Within r2SCAN+rVV10, the reaction NH3(g) → NH2* + H* (dissociative adsorption; NH2 goes to the Ga atom and H to the N atom) at two top atoms that surface each other across a trough (bare Ga and bare N) on clean GaN(10-10) (1.32 nm² cell) is found to have a length of the new N-Ga bond in the product of 1.90 Å and a length of the new H-N bond in the product of 1.04 Å.